Computed values

compound & symmetry & case & method & remark & result \\
\hline
4H-SiC & - & As atom occupying a C lattice site, 4H polytype, C(h) site, q = +1, no phonon-carrier scattering, defect concentration 1×10²⁰ cm⁻³ & r2SCAN + T-matrix and Boltzmann transport & this method missed its lab check on dopants that give free carriers & average inverse relaxation time for phonon-defect scattering at 2 THz (mass term only) 0.41 ns⁻¹; average inverse relaxation time for phonon-defect scattering at 3 THz (mass term only) 2.6 ns⁻¹; average inverse relaxation time for phonon-defect scattering at 4 THz (mass term only) 12 ns⁻¹; average inverse relaxation time for phonon-defect scattering at 6 THz (mass term only) 200 ns⁻¹; average inverse relaxation time for phonon-defect scattering at 8 THz (mass term only) 110 ns⁻¹; average inverse relaxation time for phonon-defect scattering at 12 THz (mass term only) 63 ns⁻¹ \\
amorphous HfO2 surface with an OH density of 6.7 nm⁻² & - & reaction HfCl4 → HfCl3* + Cl* at a full inhibitor layer of butylphosphonic acid (bound by BuPO3H2 + OH* → PC4H10O3* + H2O; 3.3 per nm²), less one molecule per cell,, 10 Pa gas pressure, 1.19 nm² cell & transition-state theory on optB88-vdW//r2SCAN+rVV10 & not checked against measurements; an unconfirmed saddle; one patch of a glass that a learned potential made; the product can fall back, so it assumes a further step that takes 1 s; with estimated vibrations & log10 of net reaction events per site per second at 150 °C, disregarding competing reactions -0.5; log10 of net reaction events per site per second at 250 °C, disregarding competing reactions -0.2; log10 of net reaction events per site per second at 350 °C, disregarding competing reactions -0.1 \\
adsorbed palladium cluster of 4 atoms on clean TiN(100) & - & lowest-energy structure found, unreacted with the surface & DFT-PBEsol & the same calculation in r2SCAN+rVV10 missed its lab check & E_b/n relative to isolated adatoms (positive = attractive) 0.69 eV; energy cost of splitting off one atom as an isolated adatom 1.24 eV; energy per atom above the bulk-metal reference 0.93 eV; cohesive energy per atom of the adsorbed cluster, including its bonding to the surface, vs. free atoms (positive = bound) 3.51 eV; fragmentation energy, N → 2 + 2 atoms, both fragments adsorbed 1.34 eV \\
Y-doped tetragonal (P42/nmc) HfO2 with Y on 6.25% of cation sites and compensating vacancies on 1.56% of O sites & - & polar-phase (111) in-plane lattice, ε_∥ = -3%, this phase in its lowest-energy epitaxial orientation, single quasirandom Hf30Y2O63 supercell & r2SCAN+rVV10 & the tetragonal cell is distorted, and is tetragonal only on average & density ρ 9.974 g/cm³; effective polar phonon frequency 276 cm⁻¹ \\
MFM capacitor at V = 0 (film: Pca21 Hf0.5Zr0.5O2 (001), both electrodes: Mo (110)) & - & 8 cation planes thick, ordered alloy, bcc Mo strained to fit the film, abrupt single-domain model, polarization counted from cubic fluorite, with 1/2 O removed for each outermost cation at its top interface, polarized away from the top interface, at the interface that the polarization points toward & r2SCAN+rVV10 & not checked against measurements; the film reconstructed here & number of contacts from film Zr to electrode Mo, normalized by interface area 13.9 per nm²; shortest distance from a film zirconium atom to an electrode molybdenum atom 2.79 Å; mean contact distance between the film's zirconium and the electrode's molybdenum atoms 3.18 Å \\
Ge & - & substitutional Te & DD-RSH-CAM & an unsure finite-size correction; a charge may not be stable; this method missed its lab check on levels & luminescence band width at room temperature for capture of a hole by the defect with charge +1 0.20 eV \\
gas-phase reaction N(CH3)3 → CH3N(CH2)CH3 + H & - & - & ωB97M(2)//PBE0-D3(BJ) & not checked against measurements & ΔH_298K of reaction 386.5 kJ/mol \\
Si0.5Ge0.5(100)-(2×1), with one Cl on each dimer atom & - & etch step (*Ge)2GeCl2 + H(g) → (*Ge)GeHCl2 + *Ge• (H• breaking the Ge-Ge back bond; once the site has reacted with 1 Cl2), at a site where one Ge atom starts bonded to Cl at 2.14, Cl at 2.25, Ge at 2.43, Ge at 2.53 Å, 1.22 nm² cell & HSE06-D3(BJ)//r2SCAN+rVV10 with a CCSD(T) cluster correction & not checked against measurements; includes the strain of a crowded layer; one random arrangement of the alloy & E(product) − E(separated reactants) -2.18 eV \\
aqueous conversion of [Zn(C4H4O6)(OH)(H2O)3]⁻ (distorted trigonal bipyramidal, singlet, ligand bound by 1 carboxyl O, protonated at alcohol O ×2) to [Zn(C4H4O6)(OH)(H2O)]⁻ (trigonal bipyramidal, singlet, ligand bound by 1 alcohol OH and 2 carboxyl O, protonated at alcohol O and coordinated alcohol O) & - & balanced by liquid water; ligand, in any protonation state: L-tartrate & PBE0-D3(BJ)/SMD//B3LYP-D4 with no outer waters & not checked against measurements & ΔG°(25 °C) -18.0 kJ/mol \\
normal C-C bond near the interface between SiO2 and the polar faces of 4H-SiC (model 4) & - & 1.1 Å into the 4H-SiC from interface 1, the Si face, (0001), of 4H-SiC against SiO2, at a site bonded to 1 C + 3 Si & DFT-HSE06 & one site in one model; one charge is only metastable; this method missed its lab check; includes rebonding & optical charge-transition level from charge -2 to -1, relative to the 4H-SiC VBM 2.25 eV; E_rel (q: -2 → -1, after the vertical transition) 1.46 eV; ΔQ (-1/-2) 2.1 amu^½ Å \\
Ru(0001) with a quarter monolayer of atomic oxygen adsorbed at hcp hollows in a (2×2) arrangement & - & surface Ru atom (bonded to O and 9 Ru, and to 2 C of the adsorbate; 0.9 Å below the adsorbate-free surface's top heavy atom) beside reacted RuCpEt(CO)2 (split into C7H5O2Ru (on Ru) and C2H5 (on Ru)), coverage = 0.99/nm2 & RPBE ΔSCF on r2SCAN+rVV10 geometries & its lab check passed, but had no case like this; other products may be lower & Ru 3d5/2 XPS peak position on a Fermi-referenced binding-energy scale calibrated with one measured line 280.28 eV; Ru 3d5/2 core-level shift with respect to the substrate line 0.28 eV \\
ordered Hf0.5Zr0.5O2 & Pc & O-site vacancy next to H in an interstitial position, polar orthorhombic phase, Hf and Zr in alternate (001) planes, charge -2, spin 1/2, on the O site with 1 Hf and 2 Zr at a mean 2.11 Å, about C1 symmetry, nucleus: Zr with 1 H at 1.99 Å and 6 O at 2.12 to 2.48 Å, with the most spin & DD-PBE0 on HSE06 geometries & - & spin-up minus spin-down electron count in the atom's Voronoi cell 0.360 electrons \\
O(2×1)/Mo(110) with threefold-hollow adsorption at θ_O = 0.5 & - & surface Mo atom (bonded to O and 10 Mo, and to Cl of the adsorbate; 1.1 Å below the adsorbate-free surface's top heavy atom; one of 4 alike) beside reacted MoOCl4 (split into Cl3MoO (on Mo and O) and Cl (on Mo)), coverage = 0.89/nm2 & r2SCAN on r2SCAN+rVV10 geometries & other products may be lower & Bader effective charge of molybdenum in the ground state 0.44 e; Q_Bader of Mo (final state, incl. core-hole charge) 0.01 e; max–min spread in initial-state Mo 3d5/2 chemical shifts among like atoms 0.13 eV \\
wurtzite-structure GaN with 12.5% anion-site occupancy by oxygen and 4.17% charge-compensating metal-site vacancies & - & Ga46N42O6 supercell, zero stress & DFT-r2SCAN & not checked against measurements & lattice parameter a 3.183 Å; c-axis lattice parameter 5.177 Å \\
near-interface oxygen vacancy in a-HfO2/a-InGaZn4O7 & - & at a depth of 3.7 Å in amorphous HfO2 from interface 1, 3-fold coordinated by Hf & DFT-HSE06 & one site in one model; shallow levels aren't counted; the defect moves or rebonds away from this site; a lower structure may be missing & only stable charge state within the gap of amorphous InGaZn4O7 2 e \\
free pair of neutral manganese and krypton atoms & - & lowest state found, E(AB) − E(A) − E(B) & scalar-relativistic PBE0 & not checked against measurements & pair potential V(r) at r = 1.2 Å 51.48 eV; pair potential V(r) at r = 1.3 Å 34.80 eV; pair potential V(r) at r = 1.4 Å 23.89 eV; pair potential V(r) at r = 1.5 Å 16.58 eV; pair potential V(r) at r = 1.6 Å 11.61 eV; pair potential V(r) at r = 1.8 Å 5.677 eV \\
a-Si3N4 with 4.3 NH2/nm² and 4.3 NH/nm² & - & reaction EtSH → SEt* + H* (by S-H scission, opening one of the surface's Si-N bonds; EtSH = ethanethiol), lateral cell area: 1.16 nm² & r2SCAN+rVV10 & its edge-sharing tetrahedra may be unusually reactive; one patch of a glass that a learned potential made; the slab has a lower form & H-N distance of the bond formed in the reaction, in the product geometry 1.01 Å; S-Si distance of the bond formed in the reaction, in the product geometry 2.18 Å \\
wurtzite-type GaN with lithium substituted on 4.17% and phosphorus on 4.17% of the cation sites & - & fully relaxed, single Ga44Li2P2N48 SQS & DFT-PBEsol & not checked against measurements & k_t² 1.4 % \\
a-SiO2 (4.1 OH/nm²) & - & band of the bend of SiH bonded to two Cl and O (mixed with the skeletal bend at SiH bonded to two Cl and O; the higher in wavenumber of 2 such; one mode per cell) at the reacting site before the step O-SiHCl2* + H2O → O-SiHCl(OH)* + HCl (earlier: SiHCl3 binds at O-H and loses Cl as HCl), lateral cell size 1.5 nm² & r2SCAN+rVV10 & such values missed their lab check in r2SCAN+rVV10; one small patch, and a learned potential made the glass & ω_harm 850 cm⁻¹ \\
hydroxylated hexagonal La2O3(0001), with 10.0 OH per nm² & - & surface O atom (bonded to H and 3 La; 0.3 Å below the surface's top heavy atom; one of 10 alike) & r2SCAN+rVV10 & one of several forms of this termination; the surface is metastable, as it has a lower form & length of the O–H bond 0.96 Å; minimum O–La bond length 2.46 Å; O-La bond length (max) 2.78 Å \\
dangling orbital on arsenic back-bonded to two Ga atoms close to where Al2O3 meets the As-terminated (001) face of GaAs & - & 0.7 Å into the GaAs from interface 1, the upper As-terminated (001) face of GaAs against Al2O3, total charge 0, reaction: As• + H2 → As-H + H & DFT-r2SCAN & one path at one site in one model; a route with other bond changes is lower; the released atom ends up bonded, not free; only H's modes are counted; not checked against measurements & ZPE correction to the forward barrier (H) -0.107 eV; ZPE correction to E_a,fwd with D in place of H -0.076 eV; zero-point shift of the backward barrier, protium -0.122 eV; zero-point energy correction to the reverse barrier for deuterium -0.087 eV; ZPE(final state) − ZPE(initial state), H isotope 0.015 eV; zero-point energy correction to the reaction energy, with deuterium 0.011 eV \\
amorphous InGaZnO4 (cooled at 270 K/ps) & - & O atom (bonded to 1 In, 1 Ga and 1 Zn; 3.78 Å from the defect) at interstitial H (charge -1; as a hydroxyl; nearest metals In at 2.7 Å, In at 2.8 Å, Ga at 3.2 Å, In at 3.5 Å and Zn at 3.5 Å) & LAK on r2SCAN geometries & such values missed their lab check; a learned potential made the glass; it may ionize in a larger cell; metals trap two of the electrons, and in HSE06 such forms are almost never as stable as charge +1 & ¹⁷O quadrupolar coupling constant C_Q 4.13 MHz \\
removal of one chlorine atom from an isolated AsOCl molecule to leave AsO & - & - & PBE0-D3(BJ)//ωB97X-D3(BJ) & not checked against measurements & bond dissociation energy (BDE) at 0 K 3.48 eV \\
CH3N adsorbed on Ni-terminated δ-Ni2Si(100) (axes b < a < c) & - & - & rev-vdW-DF2 & - & nearest-neighbour N_ads–Si_surf distance 1.75 Å; nearest-neighbour N_ads–Ni_surf distance 1.91 Å; internal C-H bond length of the adsorbate 1.10 Å; internal C-N bond length of the adsorbate 1.46 Å \\
amorphous TiO2 surface with an OH density of 4.1 nm⁻² & - & reaction [C4H9S]* + TiCl4 → Cl* + [C4H9S]TiCl3 at a full inhibitor layer of butanethiol (bound by BuSH + OH* → C4H9S* + H2O; 2.7 per nm²), less one molecule per cell,, 10 Pa gas pressure, 1.46 nm² cell & transition-state theory on rev-vdW-DF2//r2SCAN+rVV10 & not checked against measurements; in the adsorbed product the ligand only bridges to the surface; no saddle was found; one patch of a glass that a learned potential made; the products lie above the transition state; with estimated vibrations & log10 of net reaction events per site per second at 150 °C, disregarding competing reactions 1.7; log10 of net reaction events per site per second at 250 °C, disregarding competing reactions 4.0; log10 of net reaction events per site per second at 350 °C, disregarding competing reactions 4.1 \\
gaseous W(OSi(OSiH3)3)Cl4 & - & - & ωB97X-D3(BJ) & - & dipole moment μ 2.88 D \\
gas-phase dissociative electron attachment e⁻ + tBu-dad → (CH3)3CNCH⁻ + (CH3)3CNCH & - & parent molecule: 1,4-di-tert-butyl-1,4-diazabutadiene & r2SCAN-D4//ωB97X-D3(BJ) & not checked against measurements & minimum energy thermochemically required for the reaction at 0 K 3.19 eV \\
pristine rhodium (111) substrate & - & C atom (in C2H5S; bonded to 3 H and C) of reacted EtSH (split into C2H5S (on Rh) and H (on Rh)), coverage = 1.01/nm2 & RPBE ΔSCF on r2SCAN+rVV10 geometries & not checked against measurements; other products may be lower & core-level C 1s binding-energy shift (relative to C bonded to 3 H and C in gaseous EtSH, after adding the adsorbate-free surface's work function) -0.97 eV \\
BaTiO3 (perovskite, 8 f.u.) with 1 Sc-for-Ti and 1 Ta-for-Ti substitutions & - & most favorable arrangement found, cell and ions relaxed, space group Cm (No. 8), referred to pseudo-cubic axes a ≤ b ≤ c & r2SCAN+rVV10 & this method missed its lab check; the cell is polar, so this may be a frozen ferroelectric's response & soft-mode frequency along the a axis 159 cm⁻¹; soft phonon frequency for polarization along b 159 cm⁻¹; soft-mode frequency along the c axis 172 cm⁻¹; relative contribution of the soft mode to the lattice dielectric constant along a 0.21; relative contribution of the soft mode to the lattice dielectric constant along b 0.21; Δε_soft/ε_ion along c 0.22 \\
N-for-O substitution in amorphous In-Zn oxide with 1 In to every 2 Zn & - & O site with In nearest neighbors at 2.11, 2.13, 2.26 and 2.32 Å before doping, E_C − E_F = 0, energies referred to ½N2 and ½O2 & HSE06 (relaxed in HSE06) & a learned potential made the glass; not checked against measurements, and a related check on crystals missed; one site in one model; includes a lasting rearrangement of the glass & E_f (q = +1) 4.97 eV \\
wurtzite AlN & P63mc & As on Al's site, charge +2, no free-carrier scattering, averaged over directions & PBEsol (partly with r2SCAN force constants) + T-matrix and Boltzmann transport & the same calculation in r2SCAN missed its lab check on dopants that give free carriers; the defect's scattering is probably a little low & lattice thermal conductivity at room temperature for a defect concentration of 1 × 10¹⁷ cm⁻³ 312 W/(m K); lattice thermal conductivity at room temperature for a defect concentration of 1 × 10¹⁸ cm⁻³ 308 W/(m K); κ_L at room temperature with 1 × 10¹⁹ defects/cm³ 277 W/(m K); k_ph (300 K, defect conc. 1e20 cm⁻³) 164 W/(m K); κ_lat(300 K) at a defect concentration of 1×10²¹ cm⁻³ 57.2 W/(m K) \\
tetragonal (P42/nmc) ZrO2 with Mg on 3.12% of the cation sites and compensating vacancies on 1.56% of the O sites & - & clamped to the polar phase's (001) plane at 0% biaxial strain, in its own lowest orientation, one quasi-random Zr31MgO63 cell & DFT-PBEsol & not checked against measurements & tr(ε_∞)/3 5.46 \\